Simulation summary

[TASK] O vacancy next to 2 substitutional N on 2 neighboring O sites, near the interface of amorphous Al2O3 on amorphous InGa3Zn2O8, in the amorphous Al2O3, 0.7 Å away from interface 1 (remark: one site in one model; one charge is only metastable; the glass itself may hold the carrier; the defect moves or rebonds away from this site; includes a wider rearrangement of the stack; an unsure charge correction; the same calculation in HSE06 missed its lab check): Fermi level above the amorphous InGa3Zn2O8 VBM at which charge states +6 and +4 have equal formation energy = -0.56 eV
[HSE06] In_Hf defect near the interface between amorphous HfO2 and the amorphous InGa3Zn2O8 beneath it, z = 0.6 Å into a-HfO2 (z = 0 at interface 2), bonding neighbors: 6 O (remark: one site in one model; includes a wider rearrangement of the stack; involves a charge at which the stack's own anions bond to each other; not converged with the cell's size; this method missed its lab check): Fermi level above the amorphous InGa3Zn2O8 VBM at which charge states +1 and -1 have equal formation energy = 1.61 eV, E_CBM(a-InGa3Zn2O8) − ε(+1/-1) = 1.25 eV, Fermi level above the amorphous HfO2 VBM at which charge states +1 and -1 have equal formation energy = 1.54 eV, E_CBM(a-HfO2) − ε(+1/-1) = 4.02 eV